Within DFT-r2SCAN, DyAgSb2 (P4/nmm, No. 129) is found to have a shear modulus of 33.0 GPa, a Young's modulus of 85.8 GPa, a Poisson ratio of 0.30, a density of 8.74 g/cm³, a hydrostatic bulk modulus of 69.5 GPa and a universal anisotropy index of 0.46.

Within DFT-r2SCAN, Hf4ZnN2 (Cmcm, No. 63) is found to have a permittivity at 633 nm (ε1) of 2.6 and a permittivity at 633 nm (ε2) of 16.

Within r2SCAN+rVV10, LiInSnCl6 (P-31c, No. 163) is found to have an energy above hull of 23 meV/atom, a cohesive energy of 3.24 eV/atom, a density of 3.37 g/cm³ and a formation energy with spin-orbit coupling of -1.500 eV/atom.

Within DFT-r2SCAN, ScRh2Sn2 (Pmmn, No. 59) is found to have an interband ε2 (3 eV) of 13 and an interband ε2 (5 eV) of 11.

Within DFT-r2SCAN, Ti5Mn (P4/mmm) is found to have an electrons per atom (filled shells, Ti 3d) of 2.9, a band centre from the Fermi level (filled shells, Ti 3d) of -1.33 eV, an electrons per atom (filled shells, Mn 3d) of 6.1 and a band centre from the Fermi level (filled shells, Mn 3d) of -1.45 eV.

Within DFT-r2SCAN, DyCrB4 (Pbam, No. 55) is found to have a states at the Fermi level per eV per atom of its element (Dy 5d) of 0.080, a states at the Fermi level per eV per atom of its element (Cr 3d) of 0.10 and a states at the Fermi level per eV per atom of its element (B 2p) of 0.012.

Within DFT-r2SCAN, La6CuAu5 (Immm) is found to have a volume of 26 Å³ per atom.

LaScSi3 (Cmcm, No. 63) was studied in DFT-r2SCAN, where its mean Bader charge (La) equals 1.34 e, its mean Bader charge (Sc) equals 1.49 e and its mean Bader charge (Si) equals -0.94 e.

Within r2SCAN+rVV10, BaSe3 (barium triselenide) (Pc, No. 7) is found to have a shear modulus of 6.6 GPa, a Young's modulus of 18.5 GPa, a Poisson ratio of 0.39, a density of 4.92 g/cm³, a hydrostatic bulk modulus of 27.8 GPa and a universal anisotropy index of 3.4. When BaSe3 (BaS3 type, P-421m) is measured, the density is 5.52 g/cm³ (X-ray powder diffraction).

Within DFT-r2SCAN, BaAg2Au3 (Cmcm, No. 63) is found to have a permittivity at 633 nm (ε1) of -7.0 and a permittivity at 633 nm (ε2) of 18.

Within DFT-r2SCAN, CaCu2GeSe4 (I-42m, No. 121) is found to have a shear modulus of 12.8 GPa, a Young's modulus of 35.5 GPa, a Poisson ratio of 0.39, a density of 4.81 g/cm³, a hydrostatic bulk modulus of 49.0 GPa and a universal anisotropy index of 1.3.

Within r2SCAN+rVV10, CsAuCmTe3 (Cmcm) is found to have a band centre from the Fermi level (filled shells, Cm 5f) of -2.98 eV, an electrons per atom (filled shells, Te 5s) of 1.8, a band centre from the Fermi level (filled shells, Te 5s) of -10.59 eV, an electrons per atom (filled shells, Te 5p) of 4.5 and a band centre from the Fermi level (filled shells, Te 5p) of -1.88 eV.